First-principles data

According to PBEsol, the (11-20) face of NiCoSi4 (space group R-3m) (7.5 Å film) has an average nearest-neighbor distance of 2.306 Å, a height difference between the highest and lowest nuclei in the film of 5.775 Å and a shortest interatomic contact of 2.279 Å.
According to PET-OMat-S (machine-learned potential), Ba2ZnPBi (space group Ima2) has an E_form of -0.76 eV per atom.
At the MACE-MPA-0 (machine-learned potential) level, FeNiKAs2 (space group I-4m2) shows a cell volume per atom of 19.9 Å3/atom.
At the SCAN level, a W dopant on a Ta site in Al3Ta (space group Cmmm) (1 in 9) (remark: doubtful: it includes the strain energy of another functional's geometry) shows a ΔE_sub of 0.70 eV.
At the vdW-DF-cx level, a sheet of NbSSe (space group R3m) (2 layers) (remark: doubtful) shows an electron work function of 5.96 eV.
At the WC level, the (11-20) surface of CdHgTe2 (space group R3m) (9.2 Å film) shows an IP of 5.05 eV.
At the LDA level, a neutral Nb vacancy in NbSnS4 (space group P3m1) (24-atom cell) shows a density of states N(E) averaged over approximately EF ± 0.4 eV of 0.196 states/eV per atom.
According to PBEsol, a neutral Cu-on-Se antisite in chalcopyrite InCuSe2 (32-atom cell) (remark: doubtful) has a total magnetization of the cell of 0.442 μ_B and a maximum spin magnetic moment on a single atom of 0.038 μ_B.
At the r2SCAN level, the (100) face of ScYN2 (space group P4/nmm) (5.0 Å film) shows an electron work function of 2.97 eV.
According to LDA, Pb7NaK (space group P3m1) has a cell volume per atom of 32.5 Å3/atom.
According to MACE-MPA-0 (machine-learned potential), SnNbSeS3 (space group Pm) (remark: doubtful: it includes the strain energy of another functional's geometry) has an E_form of -0.59 eV per atom.
According to MACE-MPA-0 (machine-learned potential), Ni3RuPt2 (space group C2/m) has an isotropic shear modulus μ (Hill approximation) of 103.1 GPa, an aggregate Young's modulus Y (VRH) of 269.2 GPa and a ν (Hill average) of 0.305.
According to PBE, a neutral Au vacancy (next to 10 Au and 2 Sn) in Au5Sn (space group R32) (24-atom cell, Sn-rich) (remark: doubtful) has a defect formation enthalpy ΔHf of 0.26 eV.
At the PBE+D3(BJ) level, PtSnS2Se2 (space group C2/m) shows a mean interlayer d-spacing of 5.304 Å.
According to SCAN, a freestanding sheet of ordered GaSe0.5S0.5 (space group P3m1) (1 layer) (remark: doubtful) has an IP of 6.46 eV.
According to HSE03, Ag5Na3Se4 (space group P-43m) (remark: doubtful: it includes the strain energy of another functional's geometry) has a ΔE_mix vs. Fm-3m Na2Se and Fm-3m Ag2Se of -13.72 meV per atom.
According to PBEsol, a Zn dopant on a Co site in CuCoLaSi2 (space group I-4m2) (1 in 5) has a lattice parameter a of 4.091 Å, a c-axis lattice parameter of 9.755 Å, an average distance from the impurity site to the 4 nearest atoms of 2.495 Å and a change in average atomic volume of 1.155 %.
According to PBE, a slab model of the (0001) surface of Co (about 12 Å thick) has an electron work function of 4.92 eV.
At the PBE+D3 level, soda niter (NaNO3) shows a calculated largest Eg near the Fermi energy of 2.975 eV and a calculated energy of the lowest unoccupied state relative to the highest occupied state of 2.975 eV.
At the PBE+D3(BJ) level, Bi4Sb4Se6TeS5 (space group Pm) shows an E_form of -0.33 eV per atom.
At the PBE level, the (11-20) face of VScC2 (space group R-3m) (9.2 Å film) shows a specific surface energy of 2.33 J/m2.
According to r2SCAN+D3(BJ), a Cl dopant on a S site (site 3 of 3) in SnHf2S6 (space group P-3m1) (1 in 24) has a calculated largest Eg near the Fermi energy of 1.288 eV and a calculated energy of the lowest unoccupied state relative to the highest occupied state of 0.000 eV.
At the PBE level, SnTiPb2O6 (space group Amm2) shows a lattice parameter a of 3.998 Å, a unit-cell parameter b of 7.997 Å and a c-axis lattice parameter of 8.694 Å.
At the LDA level, a sheet of beta-GaSe (space group P63/mmc) (1 layer) shows an E_form of -0.52 eV per atom.